Calculated properties

Formula, Space group, Method, Elastic stiffness C11 [GPa], Elastic stiffness C12 [GPa], Elastic stiffness C13 [GPa], Elastic stiffness C22 [GPa], Elastic stiffness C23 [GPa], Elastic stiffness C33 [GPa]
intermetallic Mn5Ru6Ga, "Cmmm, #65", r2SCAN, 384, 78.1, 157, 386, 158, 306
intermetallic VFeRuPt, "Pmmm, #47", r2SCAN, 301, 189, 170, 306, 151, 276